RPBE//rev-vdW-DF2 predicts that the reaction Al(CH3CH(CH2)CH3)2I* → Al(CH3CH(CH2)CH3)2* + I* on Al-terminated γ-TiAl(110) (remark: this method puts whole depositions too far uphill) has an energy of reaction with all species adsorbed separately of -0.16 eV.